* BiVO4 (P4/nbm): hybrid DFT (HSE06) theoretical electronic band gap 2.31 eV